Computed values

## Sr-Mg-Au compound SrMg₆Au₄ in P6̄m2, neutral oxygen interstitial defect (Oᵢ), 33 atoms per supercell, pure elements as reference
GGA-PBEsol results
formation energy E_f: -3.2 eV

## K₂Cd₂F₂Br₃Cl in Pm
HSE results
mixing energy relative to KCdFCl₂ and KCdFBr₂ in the P21/m structure: 1.673 meV atom⁻¹